compound  space group  system  functional  frequency ω at which the normalized cumulative κ<sub>L</sub> of 100 nm grains reaches 50% [cm-1]  frequency ω at which the normalized cumulative κ<sub>L</sub> of 100 nm grains reaches 90% [cm-1]
Sc<sub>2</sub>Se<sub>3</sub>  #15  T/K = 300  r²SCAN  62  165
CdInSbSe  #160  T/K = 300  r²SCAN+rVV10  38  79
CsPSeS<sub>2</sub>  #71  T/K = 300  r²SCAN+rVV10  33  202
Mg2ZnO3  P-3m1  at 300 K  r²SCAN  210  408
CaLa<sub>2</sub>ZrO<sub>6</sub>  #146  T/K = 300  r²SCAN  58  177
InAlSe<sub>2</sub>  #140  T/K = 300  r²SCAN+rVV10  79  171
AcHS  #194  T/K = 600  r²SCAN  77  194
Ba<sub>2</sub>ScAlTe<sub>5</sub>  #36  T/K = 600  r²SCAN+rVV10  38  102